Cr3Pt5 in Cmmm was studied in r2SCAN meta-GGA, where its N(E) within ~0.4 eV of E<sub>F</sub> equals 0.933 states/eV per atom, its spin polarization near the Fermi level equals 69.71 %, its G<sub>H</sub> equals 79.01 GPa, its E<sub>Hill</sub> equals 210.5 GPa, its maximum site-projected spin moment equals 3.306 μ_B and its VRH Poisson's ratio equals 0.332.
A (1 1 0) slab of Y<sub>5</sub>PtZn<sub>4</sub> in P4/mmm, #123 (10.0 Å thick film) was studied in DFT (PBEsol), where its electron work function equals 3.45 eV.
Rb<sub>2</sub>K<sub>2</sub>OBr<sub>2</sub> in I4/mmm, #139 was studied in HSE06 hybrid DFT, where its average electron effective mass equals 0.40 m_0.
Ag incorporated on the Pt sublattice in L12 VPt<sub>3</sub> (substituted fraction x = 1/24) was studied in r2SCAN meta-GGA, where its N(E) within ~0.4 eV of E<sub>F</sub> equals 0.829 states/eV per atom, its spin polarization near the Fermi level equals 63.67 %, its total magnetic moment per cell equals 11.15 μ_B and its maximum site-projected spin moment equals 1.811 μ_B.
Within DFT (PBEsol), Ga substituting for Al in Nb4AlC2 in Cmcm (1 in 4) (remark: doubtful: it relaxed to a cell whose proportions differ from the given one's by over 8%) is found to have a N(E) within ~0.4 eV of E<sub>F</sub> of 0.425 states/eV per atom.
A (1 1 0) slab of TaCu<sub>2</sub>Zn<sub>3</sub> in P4/mmm, #123 (6.0 Å thick film) was studied in HSEsol+SOC (remark: doubtful: it includes the strain energy of another functional's geometry), where its surface formation energy equals 1.93 J/m².
Ti substituting for Zr in YZr2Ga9 in P4/mmm (1 in 4) was studied in r2SCAN meta-GGA, where its N(E) within ~0.4 eV of E<sub>F</sub> equals 0.379 states/eV per atom.
Within PET-OMat-S (machine-learned potential), Pd<sub>5</sub>Te<sub>2</sub> in C2/m, #12 is found to have an enthalpy of formation of -0.29 eV atom⁻¹.
The (010) surface of Pd5Sn in C2/m (8.0 Å film) was studied in HSE12, where its N(E) within ~0.2 eV of E<sub>F</sub> equals 0.289 states/eV per atom.
A neutral P monovacancy (site 1 of 3) in Al<sub>7</sub>P<sub>3</sub>As<sub>4</sub> in R3m, #160 (simulation box of 56 atoms) was studied in DFT (PBEsol) (remark: doubtful: the moment doesn't fit the electron count, so bands are partly filled on this k-mesh), where its calculated HOMO-LUMO gap equals 0.000 eV.
A (1 0 0) slab of CdHg<sub>4</sub>STe<sub>4</sub> in Imm2, #44 (9.0 Å thick film) was studied in HSE06 hybrid DFT, where its calculated electronic band gap equals 1.46 eV.
Within r2SCAN meta-GGA, ZrRh<sub>5</sub>In<sub>4</sub> in P4/mmm, #123 is found to have a cell volume per atom of 16.7 Å³/atom.
Within HSE06+D3(BJ), a freestanding sheet of TiSbSe<sub>4</sub> in C2/m, #12 (1-layer-thick film) is found to have a calculated electronic band gap of 0.00 eV.
A (1 0 1) slab of Hf<sub>5</sub>SnSb<sub>2</sub> in I4/mcm, #140 (12.5 Å thick film) was studied in HSE06 hybrid DFT, where its electron work function equals 3.90 eV.
Within HSE06 hybrid DFT, a neutral N interstitial in CaFe4Al8 in C2/m (26-atom cell) is found to have a N(E) within ~0.4 eV of E<sub>F</sub> of 0.275 states/eV per atom, a spin polarization near the Fermi level of -12.74 %, a total magnetic moment per cell of 18.41 μ_B and a maximum site-projected spin moment of 2.583 μ_B.
Zr<sub>4</sub>Ti<sub>4</sub>CuAg<sub>3</sub> in Cm, #8 was studied in PET-OMat-S (machine-learned potential), where its G<sub>H</sub> equals 41.09 GPa, its E<sub>Hill</sub> equals 108.7 GPa, its frequency of the highest optical mode at Γ in the computed cell equals 259.0 cm-1, its E<sub>mix</sub> (ref. ZrTiAg and ZrTiCu, both I4mm) equals 13.70 meV/atom, its VRH Poisson's ratio equals 0.323 and its longitudinal wave velocity of the polycrystalline aggregate equals 4.774 km s⁻¹.